Calculated properties

At the r2SCAN+rVV10 level, Bi$_{3}$Y$_{4}$Te (#166) shows an enthalpy of formation of -1.26 eV/atom. According to HSE06, GaZnAsS (#160) has a N$_{v}$*K* (electrons, HSE06) of 0.9, a m$_{e}$* (HSE06, lightest direction) of 0.14 m0, a largest principal electron effective mass (HSE06) of 0.15 m0, a min[E$_{CB2}$(k) − E$_{CB1}$(k)] for k near the CBM (HSE06) of 0.59 eV, an assured N$_{v}$*K* for electrons (HSE06) of 0.9 and an assured electron density-of-states effective mass (HSE06) of 0.14 m0. At the r2SCAN level, Mn2SnS4 (Pnma) shows a maximum on-site magnetic moment of 4.33 Bohr magnetons, a spontaneous magnetization of 0.00 T and a lowest energy among non-FM spin configurations, referenced to FM of -60 meV per magnetic atom. According to Boltzmann equation in PET-MAD, on a structure that the potential relaxed and DFT didn't, tantalum oxynitride (#14) (temperature: 300) has an average phonon thermal conductivity at 300 K from Boltzmann transport with an ML potential of 22.06 W/(m K), a κ$_{ph}$ at 300 K along the most thermally conductive direction, from the BTE using a machine learning potential (MLP) of 23.13 W/(m K), a lowest principal lattice thermal conductivity (LTC) at 300 K from a phonon BTE calculation with a machine learning potential (MLP) of 20.26 W/(m K), a lattice thermal conductivity anisotropy ratio κ$_{max}$/κ$_{min}$ at 300 K (BTE, machine-learned potential) of 1.14, an isotropic average of κ$_{l}$ at 300 K in the absence of isotopic disorder (MLFF-based Boltzmann transport calculation) of 22.08 W/(m K) and an avg. phonon linewidth/frequency (300 K, BTE, ML potential) of 0.93 %.